Formula	Case	Functional	Remark	Result
gaseous WHF	name: fluorohydridotungsten	G0W0@ωB97X-D3(BJ)//ωB97X-D3(BJ)	not checked against measurements	E<sub>B</sub> of occupied level 1 (numbered from the HOMO, degenerate levels grouped) 8.4 eV; E<sub>B</sub> of occupied level 2 (numbered from the HOMO, degenerate levels grouped) 9.0 eV; E<sub>B</sub> of occupied level 3 (numbered from the HOMO, degenerate levels grouped) 9.0 eV; E<sub>B</sub> of occupied level 4 (numbered from the HOMO, degenerate levels grouped) 11.4 eV; E<sub>B</sub> of occupied level 5 (numbered from the HOMO, degenerate levels grouped) 12.0 eV; E<sub>B</sub> of occupied level 6 (numbered from the HOMO, degenerate levels grouped) 14.6 eV
gaseous Fe(CO)3(py)	name: tricarbonyl(pyridine)iron	G0W0@ωB97X-D3(BJ)//ωB97X-D3(BJ)	not checked against measurements	E<sub>B</sub> of occupied level 1 (numbered from the HOMO, degenerate levels grouped) 6.5 eV; E<sub>B</sub> of occupied level 2 (numbered from the HOMO, degenerate levels grouped) 6.8 eV; E<sub>B</sub> of occupied level 3 (numbered from the HOMO, degenerate levels grouped) 7.2 eV; E<sub>B</sub> of occupied level 4 (numbered from the HOMO, degenerate levels grouped) 7.7 eV; E<sub>B</sub> of occupied level 5 (numbered from the HOMO, degenerate levels grouped) 8.2 eV; E<sub>B</sub> of occupied level 6 (numbered from the HOMO, degenerate levels grouped) 10.6 eV
gaseous AlF3(CO)	name: carbonyltrifluoroaluminium	G0W0@ωB97X-D3(BJ)//ωB97X-D3(BJ)	-	E<sub>B</sub> of occupied level 1 (numbered from the HOMO, degenerate levels grouped) 14.6 eV
gaseous HfI(NMe2)2	name: bis(dimethylamido)iodohafnium	G0W0@ωB97X-D3(BJ)//ωB97X-D3(BJ)	not checked against measurements	E<sub>B</sub> of occupied level 1 (numbered from the HOMO, degenerate levels grouped) 6.2 eV; E<sub>B</sub> of occupied level 2 (numbered from the HOMO, degenerate levels grouped) 8.6 eV; E<sub>B</sub> of occupied level 3 (numbered from the HOMO, degenerate levels grouped) 8.9 eV; E<sub>B</sub> of occupied level 4 (numbered from the HOMO, degenerate levels grouped) 9.4 eV; E<sub>B</sub> of occupied level 5 (numbered from the HOMO, degenerate levels grouped) 9.5 eV; E<sub>B</sub> of occupied level 6 (numbered from the HOMO, degenerate levels grouped) 10.4 eV
gaseous SnClBr3	name: tribromochlorotin	G0W0@ωB97X-D3(BJ)//ωB97X-D3(BJ)	-	E<sub>B</sub> of occupied level 1 (numbered from the HOMO, degenerate levels grouped) 11.3 eV
gaseous AlH(NEtMe)	name: (ethylmethylamido)hydridoaluminium	G0W0@ωB97X-D3(BJ)//ωB97X-D3(BJ)	not checked against measurements	E<sub>B</sub> of occupied level 1 (numbered from the HOMO, degenerate levels grouped) 7.7 eV; E<sub>B</sub> of occupied level 2 (numbered from the HOMO, degenerate levels grouped) 8.7 eV; E<sub>B</sub> of occupied level 3 (numbered from the HOMO, degenerate levels grouped) 11.2 eV; E<sub>B</sub> of occupied level 4 (numbered from the HOMO, degenerate levels grouped) 11.6 eV; E<sub>B</sub> of occupied level 5 (numbered from the HOMO, degenerate levels grouped) 12.6 eV; E<sub>B</sub> of occupied level 6 (numbered from the HOMO, degenerate levels grouped) 12.7 eV
gaseous SeCl(NMe2)	name: chloro(dimethylamido)selenium	G0W0@ωB97X-D3(BJ)//ωB97X-D3(BJ)	-	E<sub>B</sub> of occupied level 1 (numbered from the HOMO, degenerate levels grouped) 8.9 eV; E<sub>B</sub> of occupied level 2 (numbered from the HOMO, degenerate levels grouped) 9.7 eV; E<sub>B</sub> of occupied level 3 (numbered from the HOMO, degenerate levels grouped) 11.3 eV; E<sub>B</sub> of occupied level 4 (numbered from the HOMO, degenerate levels grouped) 12.0 eV; E<sub>B</sub> of occupied level 5 (numbered from the HOMO, degenerate levels grouped) 12.6 eV; E<sub>B</sub> of occupied level 6 (numbered from the HOMO, degenerate levels grouped) 13.8 eV
gaseous SiMe(NH2)3	name: triamino(methyl)silane	G0W0@ωB97X-D3(BJ)//ωB97X-D3(BJ)	-	E<sub>B</sub> of occupied level 1 (numbered from the HOMO, degenerate levels grouped) 9.3 eV; E<sub>B</sub> of occupied level 2 (numbered from the HOMO, degenerate levels grouped) 9.7 eV; E<sub>B</sub> of occupied level 3 (numbered from the HOMO, degenerate levels grouped) 10.5 eV; E<sub>B</sub> of occupied level 4 (numbered from the HOMO, degenerate levels grouped) 11.8 eV; E<sub>B</sub> of occupied level 5 (numbered from the HOMO, degenerate levels grouped) 13.5 eV; E<sub>B</sub> of occupied level 6 (numbered from the HOMO, degenerate levels grouped) 13.5 eV
gaseous BMeCl	name: chloro(methyl)boron	G0W0@ωB97X-D3(BJ)//ωB97X-D3(BJ)	not checked against measurements	E<sub>B</sub> of occupied level 1 (numbered from the HOMO, degenerate levels grouped) 8.3 eV; E<sub>B</sub> of occupied level 2 (numbered from the HOMO, degenerate levels grouped) 12.2 eV; E<sub>B</sub> of occupied level 3 (numbered from the HOMO, degenerate levels grouped) 12.6 eV; E<sub>B</sub> of occupied level 4 (numbered from the HOMO, degenerate levels grouped) 12.8 eV; E<sub>B</sub> of occupied level 5 (numbered from the HOMO, degenerate levels grouped) 13.6 eV; E<sub>B</sub> of occupied level 6 (numbered from the HOMO, degenerate levels grouped) 13.9 eV
gaseous Pt(allyl)2	name: bis(allyl)platinum	G0W0@ωB97X-D3(BJ)//ωB97X-D3(BJ)	not checked against measurements	E<sub>B</sub> of occupied level 1 (numbered from the HOMO, degenerate levels grouped) 7.8 eV; E<sub>B</sub> of occupied level 2 (numbered from the HOMO, degenerate levels grouped) 8.5 eV; E<sub>B</sub> of occupied level 3 (numbered from the HOMO, degenerate levels grouped) 8.9 eV; E<sub>B</sub> of occupied level 4 (numbered from the HOMO, degenerate levels grouped) 9.3 eV; E<sub>B</sub> of occupied level 5 (numbered from the HOMO, degenerate levels grouped) 10.9 eV; E<sub>B</sub> of occupied level 6 (numbered from the HOMO, degenerate levels grouped) 11.0 eV
gaseous SiMe3(acac)	name: (acetylacetonato)trimethylsilane	G0W0@ωB97X-D3(BJ)//ωB97X-D3(BJ)	-	E<sub>B</sub> of occupied level 1 (numbered from the HOMO, degenerate levels grouped) 9.0 eV; E<sub>B</sub> of occupied level 2 (numbered from the HOMO, degenerate levels grouped) 9.3 eV; E<sub>B</sub> of occupied level 3 (numbered from the HOMO, degenerate levels grouped) 11.1 eV; E<sub>B</sub> of occupied level 4 (numbered from the HOMO, degenerate levels grouped) 11.2 eV; E<sub>B</sub> of occupied level 5 (numbered from the HOMO, degenerate levels grouped) 12.0 eV; E<sub>B</sub> of occupied level 6 (numbered from the HOMO, degenerate levels grouped) 12.6 eV
gaseous RuF(OH)	name: fluoro(hydroxo)ruthenium	G0W0@ωB97X-D3(BJ)//ωB97X-D3(BJ)	not checked against measurements	E<sub>B</sub> of occupied level 1 (numbered from the HOMO, degenerate levels grouped) 9.6 eV; E<sub>B</sub> of occupied level 2 (numbered from the HOMO, degenerate levels grouped) 9.8 eV; E<sub>B</sub> of occupied level 3 (numbered from the HOMO, degenerate levels grouped) 10.2 eV; E<sub>B</sub> of occupied level 4 (numbered from the HOMO, degenerate levels grouped) 10.8 eV; E<sub>B</sub> of occupied level 5 (numbered from the HOMO, degenerate levels grouped) 11.6 eV; E<sub>B</sub> of occupied level 6 (numbered from the HOMO, degenerate levels grouped) 11.8 eV